An O atom (bonded to 1 In and 3 Zn; 2.74 Å from the defect) at interstitial H (charge -1; as a hydroxyl; nearest metals Zn at 2.4 Å, Zn at 2.4 Å, Zn at 2.5 Å, In at 2.7 Å and Ga at 2.8 Å) in InGaZnO<sub>4</sub> in the amorphous phase was studied in HSE06 on r²SCAN geometries (remark: such values missed their lab check; a learned potential made the glass; metals trap two of the electrons, and in HSE06 such forms are almost never as stable as charge +1; includes a lasting rearrangement of the glass), where its ¹⁷O NMR quadrupolar coupling parameter C_Q equals 2.47 MHz.